Fe$_2$Co$_4$CGe$_2$ (101) surface [I4/mmm], film 12.4 angstroms in thickness by GGA-PBEsol (remark: doubtful) => net magnetization 0.2 μB per atom
SrLaCoH$_6$ (110) surface [F$\bar{4}$3m], film 5.1 angstroms in thickness by HSE => net magnetization 0.2 μB per atom
CsReCl6 [R-3], (11-20) surface, 14.0 Å film by LDA => net magnetization 0.2 μB per atom
MoPt$_6$Ni$_5$, (001) thin film, ~11 Å slab cut parallel to the {110} planes of the tetragonal parent structure by optPBE-vdW => net magnetization 0.2 μB per atom
FeCo$_2$Ni$_5$ [Cmmm] by WC => net magnetization 1.1 μB per atom
HfFe$_4$Ni [F$\bar{4}$3m] by GGA-PBEsol => net magnetization 1.2 μB per atom
GdPdSb (10$\bar{1}$0) surface [P6$_3$mc], film 3.9 angstroms in thickness by GGA-PBEsol => net magnetization 2.4 μB per atom
GdPdSb2 [P4/nmm], (101) surface, 8.0 Å film by GGA-PBEsol => net magnetization 1.7 μB per atom